Simulation summary

formula & symmetry & case & theory & remark & result \\
\hline
pristine Mo(110) & - & band of the bend of SiH bonded to three Mo (the higher in wavenumber of 2 such; one mode per cell) at the reacting site before the step Cl* + SiH3* → SiH3Cl (earlier: SiH3Cl dissociates at its bond to Cl), simulation cell of 1.1 nm² & DFT (PBEsol) & such values missed their lab check in r2SCAN+rVV10 & vibrational frequency in the harmonic approximation 626 cm⁻¹ \\
OH-terminated amorphous SiO2 (4.1 OH nm⁻²) & - & band of the rock of CH3 bonded to N (mixed with the rock of CH3 bonded to C; rock of CH2 bonded to C and N; the lower in wavenumber of 2 such; 4 modes per cell) at the reacting site before the step (O)2Hf(NEtMe)2* + H2O → (O)2Hf(NEtMe)(OH)* + HNEtMe (earlier: Hf(NEtMe)4 binds at O-H and loses NEtMe as HNEtMe, then the grafted group loses NEtMe as HNEtMe to another O-H), simulation cell of 1.5 nm² & DFT (PBEsol) & such values missed their lab check in r2SCAN+rVV10; one small patch, and a learned potential made the glass & intensity-weighted harmonic frequency ΣI_iω_i/ΣI_i 1092 cm⁻¹ \\
Ru(0001) with hcp-site O at one-quarter-monolayer coverage in a (2×2) arrangement & - & band of the rock of CH3 bonded to Al and Ru (the higher in wavenumber of 2 such; one mode per cell) at the reacting site after the step AlMe3 → AlMe2* + Me*, simulation cell of 1.0 nm² & DFT (PBEsol) & such values missed their lab check in r2SCAN+rVV10; the product may have lower forms & vibrational frequency in the harmonic approximation 604 cm⁻¹ \\
hydroxylated m-ZrO2(001) surface at a bridging OH coverage of 7.5 nm⁻² & - & band of the O-H stretch of hydrogen-bonded OH bonded to two Zr (the higher in wavenumber of 2 such; one mode per cell) at the reacting site after the step O-H* + MoO2Cl2 → O-MoO2Cl* + HCl, simulation cell of 1.1 nm² & DFT (PBEsol) & such values missed their lab check in r2SCAN+rVV10; the product may have lower forms & vibrational frequency in the harmonic approximation 3150 cm⁻¹ \\
polar orthorhombic hafnium dioxide & Pca21 & C-Mg pair (C_O–Mg_Hf), charge +4, at a 4-fold site of O, C1 symmetry, local vibrational mode: the highest of 4, mainly a stretch of O-C & DFT (r2SCAN) & its lab check passed, but had no case like this & vibrational frequency in the harmonic approximation 1488 cm⁻¹; harmonic frequency with ¹³C substituted for ¹²C at the defect C atom 1447 cm⁻¹; harmonic vibrational frequency with ¹⁸O substituted for ¹⁶O at an O site 1.27 Å from the defect C atom 1470 cm⁻¹ \\
otherwise H-covered Si(001)-2×1 & - & band of the umbrella of GeH3 bonded to Si (mixed with the umbrella of GeH3 bonded to Ge; one mode per cell) at the reacting site after the step Ge2H6(g) → GeH3* + GeH3* (at the two atoms of one dimer (bare Si and bare Ge)), 2.4 nm² cell & DFT (PBEsol) & the product may have lower forms & vibrational frequency in the harmonic approximation 741 cm⁻¹ \\
alpha-germanium & - & Al-P pair (Al_Ge–P_Ge), at the measured lattice, charge 0, C3v symmetry, local vibrational mode: the 2nd highest of 3, 2-fold degenerate & DFT (PBEsol) & - & harmonic frequency calculated in the 64-atom host supercell with one k-point 364 cm⁻¹ \\
hydroxylated α-Al2O3(1-102) surface with 4.1 terminal and 4.1 bridging OH groups per nm² & - & band of the bend of OH bonded to three Al (the 3rd highest in wavenumber of 4 such; one mode per cell) at the reacting site after the step O-H* + SiMe3(NMe2) → O-SiMe3* + HNMe2, simulation cell of 1.2 nm² & DFT (PBEsol) & such values missed their lab check in r2SCAN+rVV10; the product may have lower forms & vibrational frequency in the harmonic approximation 1161 cm⁻¹ \\
amorphous InGaZnO4 with 6.9 OH per nm² & - & loss peak (mostly the O-H stretch of OH bonded to Al and In) in the infrared difference spectrum (after less before, reacting groups only, field normal to the surface, 20 cm-1 line width) of the step O-H* + O-AlMe2* → (O)2AlMe* + CH4 (earlier: AlMe3 monomer binds at O-H and loses Me as CH4), 1.2 nm² cell & r2SCAN+rVV10 & such values missed their lab check in r2SCAN+rVV10; one small patch, and a learned potential made the glass; noisy force constants; the product may have lower forms & vibrational frequency in the harmonic approximation 3839 cm⁻¹ \\
zinc-blende ZnS & - & P at the S position (P_S), charge +3, C1 symmetry, local vibrational mode: the 3rd highest of 4 found about its light atoms, mostly of atoms other than the defect's P, in a phonon gap & HSE06 at r2SCAN's lattice & its lab check passed, but had no case like this; the defect has a further local mode, which wasn't calculated; the cell may be too small & harmonic frequency calculated in the 64-atom host supercell with one k-point 271 cm⁻¹ \\
zinc-blende InP & F-43m & Be on In's site next to O on P's site, charge 0, C3v symmetry, local vibrational mode: the 2nd highest of 8, 2-fold degenerate & HSE06 at r2SCAN's lattice & - & harmonic frequency calculated in the 64-atom host supercell with one k-point 412 cm⁻¹ \\
uncovered wz-ZnO(10-10) slab & - & band of the symmetric Hf-O stretch of O bonded to Hf and three Zn (mixed with the Zn-O stretch of O bonded to Hf and three Zn; one mode per cell) at the reacting site after the step HfCl4 → HfCl3* + Cl*, simulation cell of 1.3 nm² & DFT (PBEsol) & such values missed their lab check in r2SCAN+rVV10; the product may have lower forms & vibrational frequency in the harmonic approximation 614 cm⁻¹ \\
clean hexagonal La2O3(0001) & - & band of the C-H stretch of CH3 bonded to N (the 3rd highest in wavenumber of 3 such; one mode per cell) at the reacting site after the step SiMe3(NMe2) → SiMe3* + NMe2*, simulation cell of 1.2 nm² & DFT (PBEsol) & such values missed their lab check in r2SCAN+rVV10; the product may have lower forms & vibrational frequency in the harmonic approximation 2627 cm⁻¹ \\
wurtzite aluminium nitride & - & Zr-H pair (Zr_Al–H_i), charge 0, Cs symmetry, local vibrational mode: the highest of 3, mainly a stretch of Zr-H & DFT (r2SCAN) & - & vibrational frequency in the harmonic approximation 1859 cm⁻¹; wavenumber ν̃ in the harmonic approximation for ²H on the defect's H site 1326 cm⁻¹ \\
C-type yttrium(III) oxide & - & N-vacancy pair (N_O–V_Y), charge +2, C1 symmetry, local vibrational mode: the 3rd highest of 3 & HSE06 at r2SCAN's lattice & its lab check passed, but had no case like this & vibrational frequency in the harmonic approximation 831 cm⁻¹ \\
cubic gallium(III) arsenide & - & vacancy-H pair (V_As–H_i), charge 0, Cs symmetry, local vibrational mode: the highest of 3, mainly a stretch of Ga-H & PBEsol at r2SCAN's lattice & the cell may be too small & harmonic frequency calculated in the 64-atom host supercell with one k-point 1764 cm⁻¹ \\